Calculations on the removal of one surface atom as WI4(g) on initially bare W(110), after adsorbing 7.1 I per nm² (0.85 nm² cell) with rev-vdW-DF2//r²SCAN+rVV10 (remark: not checked against measurements; an upper bound) yield a lowest-energy removal cost among the sites examined, any ligands taken off the surface of 9.29 eV.
Calculations on the removal of one surface atom as H2O(g) on SrTiO3(001) (tetragonal, TiO2-terminated), bare before adsorption of 14.9 HCl per nm² (1.21 nm² surface cell) with rev-vdW-DF2//r²SCAN+rVV10 (remark: not checked against measurements; a rebuilt layer, which a real surface needn't reach; an upper bound) yield a lowest-energy removal cost among the sites examined, any ligands taken off the surface of 0.79 eV.
With rev-vdW-DF2//r²SCAN+rVV10, we obtain for the removal of one surface atom as H2O(g) on (001) surface of anatase TiO2, initially clean, following adsorption of 5.5 HBr nm⁻² (1.28 nm² surface cell) (remark: not checked against measurements; a rebuilt layer, which a real surface needn't reach; an upper bound; the starting surface has a lower form) a lowest-energy removal cost among the sites examined, any ligands taken off the surface of 0.87 eV.
Calculations on the removal of one surface atom as AlCl3(g) on AlN(0001), with NH2 on three in four of the top Al atoms and NH3 on the rest, after adsorbing 6.0 HCl per nm² (1.00 nm² cell) with RPBE//r²SCAN+rVV10 (remark: not checked against measurements; an upper bound; the polar slab has an unscreened field) yield a lowest-energy removal cost among the sites examined, any ligands taken off the surface of 4.12 eV.
Calculations on the removal of one surface atom as Ag(g) on silver (111) surface, bare before adsorption, with 3.5 × 10¹⁴ Br atoms/cm² adsorbed (0.86 nm² surface cell) with RPBE//r²SCAN+rVV10 (remark: not checked against measurements; an upper bound) yield a lowest-energy removal cost among the sites examined, any ligands taken off the surface of 2.24 eV.
Calculations on the removal of one surface atom as NH3(g) on H/NbN(100) with 5.2 H atoms nm⁻² adsorbed on the originally clean surface (0.78 nm² surface cell) with r²SCAN+rVV10 (remark: not checked against measurements; a rebuilt layer, which a real surface needn't reach; an upper bound) yield a lowest-energy removal cost among the sites examined, any ligands taken off the surface of 1.63 eV.
Calculations on the removal of one surface atom as H2O(g) on initially clean m-ZrO2(001) with 16.8 HF/nm² adsorbed (rearranged structure) (1.07 nm² surface cell) with RPBE//r²SCAN+rVV10 (remark: not checked against measurements; a rebuilt layer, which a real surface needn't reach; an upper bound) yield a lowest-energy removal cost among the sites examined, any ligands taken off the surface of 0.58 eV.
Calculations on the removal of one surface atom as SiBr4(g) on pristine (2×2) adatom–rest-atom Si(111) slab after HBr adsorption at 5.9 per nm² (1.53 nm² surface cell) with rev-vdW-DF2//r²SCAN+rVV10 (remark: not checked against measurements; a rebuilt layer, which a real surface needn't reach; an upper bound) yield a lowest-energy removal cost among the sites examined, any ligands taken off the surface of 3.05 eV.
Calculations on the removal of one surface atom as GeCl(g) on Ge(100)-(2×1), with one Cl on each dimer atom, after adsorbing 6.3 O per nm² (1.28 nm² cell) with r²SCAN+rVV10 (remark: not checked against measurements; a rebuilt layer, which a real surface needn't reach; an upper bound) yield a lowest-energy removal cost among the sites examined, any ligands taken off the surface of 3.54 eV.
With rev-vdW-DF2//r²SCAN+rVV10, we obtain for the removal of one surface atom as SiBr4(g) on initially unpassivated 4H-SiC(11-20) with 7.5 nm⁻² adsorbed Br (1.07 nm² surface cell) (remark: not checked against measurements; an upper bound) a lowest-energy removal cost among the sites examined, any ligands taken off the surface of 2.38 eV.
Calculations on the removal of one surface atom as PI3(g) on I/InP(110) with 12.2 I atoms nm⁻² adsorbed on the originally clean surface (1.47 nm² surface cell) with r²SCAN+rVV10 (remark: not checked against measurements; a lower structure may exist; a rebuilt layer, which a real surface needn't reach; an upper bound) yield a lowest-energy removal cost among the sites examined, any ligands taken off the surface of 1.70 eV.
Calculations on the removal of one surface atom as SiBr4(g) on β-Si3N4(0001) with 6.0 OH and 6.0 NH per nm², in which Br has replaced 6.0 OH per nm² (1.50 nm² surface cell) with r²SCAN+rVV10 (remark: not checked against measurements; an upper bound; the starting surface has a lower form) yield a lowest-energy removal cost among the sites examined, any ligands taken off the surface of 8.33 eV.